{"formula": "thermal ALD of WSi2 on Si-terminated tetragonal WSi2(112) using WCl5, SiCl4 and H2 in sequence", "case": "doses: 10 Pa for 2 s then 100 Pa for 10 s then 100 Pa for 10 s, with 5 s purges", "xc": "a mean-field microkinetic model on rev-vdW-DF2 (worse than guessing on published processes)", "remark": "this model missed its lab check; some by-products' volatility is assumed; saturation is unsure, as dense layers rebuild the surface; no growth of WSi2; that may be false, as this functional puts deposition too far uphill", "net Si growth per cycle (100 °C) [atoms/nm²]": 0.00, "net W growth per cycle (100 °C) [atoms/nm²]": 0.00, "net Si growth per cycle (300 °C) [atoms/nm²]": -0.029, "net W growth per cycle (300 °C) [atoms/nm²]": -0.013}
{"formula": "thermal atomic layer deposition of TiSi2 on the Si-terminated (021) surface of C49-phase TiSi2 (lattice parameters a < c < b) using TiCl4 followed by SiH2I2", "case": "doses: 10 Pa for 2 s then 100 Pa for 10 s, with 5 s purges", "xc": "a mean-field microkinetic model on r2SCAN+rVV10//rev-vdW-DF2 (worse than guessing on published processes)", "remark": "this model missed its lab check; no growth of TiSi2; that may be false, as this functional puts deposition too far uphill", "net Si growth per cycle (100 °C) [atoms/nm²]": 0.00, "net Ti growth per cycle (100 °C) [atoms/nm²]": 0.00, "net Si growth per cycle (200 °C) [atoms/nm²]": 0.00, "net Ti growth per cycle (200 °C) [atoms/nm²]": 0.00, "net Si growth per cycle (300 °C) [atoms/nm²]": -0.034, "net Ti growth per cycle (300 °C) [atoms/nm²]": -0.017}
{"formula": "thermally activated atomic layer deposition of TaSi2 on the Si termination of TaSi2(10-12) by alternating exposure to Ta[N(CH3)2]5 and then SiH3N(CH3)2", "case": "doses: 10 Pa for 2 s then 100 Pa for 10 s, with 5 s purges", "xc": "a mean-field microkinetic model on r2SCAN+rVV10//rev-vdW-DF2 (worse than guessing on published processes)", "remark": "this model missed its lab check; the model has no sink for the precursor's carbon, so any that stays limits growth; saturation is unsure, as dense layers rebuild the surface; no growth of TaSi2, with solid SiC favoured; that may be false, as this functional puts deposition too far uphill", "net Si growth per cycle (300 °C) [atoms/nm²]": 0.00, "net Ta growth per cycle (300 °C) [atoms/nm²]": 0.00, "net Si growth per cycle (400 °C) [atoms/nm²]": 0.00, "net Ta growth per cycle (400 °C) [atoms/nm²]": 0.00}